With PET-OMAD-S+D3(BJ) (machine-learned potential), we obtain for B3As2Sb (P3m1) an enthalpy of formation of 0.15 eV per atom. Calculations on ScAlN2 (Cm) with PET-OMat-S (machine-learned potential) yield a cell volume per atom of 12.3 Å³/atom. With r²SCAN, we obtain for FeB-type LaSi (Pnma) a density of states within about 0.2 eV of the Fermi energy of 0.821 states/eV per atom. Calculations on a substitutional Br impurity at the I site in rock-salt lithium iodide (1-in-16 replacement) with r²SCAN (remark: doubtful) yield a change in average atomic volume of -1.745 %. With PBEsol, we obtain for a substitutional O impurity at the N site (site 1 of 2) in As1 Ga3 N2 (P3m1, No. 156) (1-in-8 replacement) a density of states within about 0.4 eV of the Fermi energy of 0.174 states/eV per atom. Calculations on a (001) slab of Cu (copper) (around 7 angstroms thick, outermost copper swapped out for antimony) with PBE+D3(BJ) yield a theoretical E_gap of 0.00 eV. With PBEsol, we obtain for a substitutional Ge impurity at the Si site (site 3 of 4) in ordered Ba0.75Sr0.25Si2 (C2/m, No. 12) (1-in-24 replacement) an a-axis lattice constant of 12.53 Å, a b of 4.029 Å, a cell length c of 12.49 Å, a doped-site bond distance d_avg, averaged over the 3 nearest neighbours of 2.478 Å and a change in average atomic volume of 0.467 %. Calculations on the Mo1 N2 Ta1 (11-20) surface (P3m1, No. 156) (film 7.7 angstroms in thickness) with PBE (remark: doubtful: it includes the strain energy of another functional's geometry) yield a specific surface energy of 1.19 J/m². With PBEsol+D3(BJ), we obtain for a substitutional Si impurity at the N site (site 1 of 2) in As1 In2 N1 (P3m1, No. 156) (x_Si = 12.5%) a density of states within about 0.4 eV of the Fermi energy of 0.151 states/eV per atom. With PBEsol, we obtain for C1 N2 Zr3 (P-3m1, No. 164) an elastic stiffness coefficient c33 of 448.7 GPa and an elastic stiffness coefficient c44 of 193.6 GPa. With PBE0@PBE, we obtain for ordered MgI0.75Br1.25 (Cm, No. 8) a theoretical E_gap of 5.40 eV. Calculations on Pt1 S1 Se1 (P3m1, No. 156) with LDA yield a density of states within about 0.4 eV of the Fermi energy of 0.169 states/eV per atom.